Computed values

crystal, space group, system, functional, remark, result, lab value
Cd4HgSe5, R3m, "(11-20) surface, 4.3 Å film", LDA, -, EA 4.07 eV, -
LaTa4O12, Im-3m, "Sb substituting for Ta (Sb_{Ta}), 1 in every 8 substituted", vdW-DF-C09, doubtful: it includes the strain energy of another functional's geometry, ΔE_sub 6.83 eV, -
Ti2Cu3Al, P63/mmc, "neutral Al-on-Ti antisite, 36-atom cell", LDA, -, density of electronic states g(E) within roughly 0.4 eV on either side of the Fermi level 0.932 states/eV per atom; spin polarization around the Fermi energy 14.69 %; net μ_spin per cell 12.22 Bohr magnetons; maximum local spin moment 1.010 Bohr magnetons, -
B6As5Sb, Pm, "neutral B monovacancy (V_{B}) (site 5 of 6), relative to the pure elements, supercell of 48 atoms", r2SCAN, -, formation enthalpy 2.14 eV, -
InGaSTe, P-3m1, "sheet, 1 layer", LDA, doubtful: it includes the strain energy of another functional's geometry, heat of formation -0.31 eV per atom, -
WRu3Si2, P4/mmm, -, r²SCAN+SOC, -, density of electronic states g(E) within roughly 0.4 eV on either side of the Fermi level 0.376 states/eV per atom, -
cinnabar (mercury sulfide), P3221, "Pb substituting for Hg (Pb_{Hg}), 1 in every 12 substituted", r²SCANh, -, calculated largest Eg near the Fermi energy 1.779 eV; calculated highest occupied to lowest unoccupied eigenvalue gap 1.779 eV, undoped HgS (P3121): band gap = 2.1 eV (red form)
BaAg3Te3, R-3, "Se substituting for Te (Se_{Te}), 1 in every 12 substituted", HSE06, -, ΔE_sub -0.11 eV, -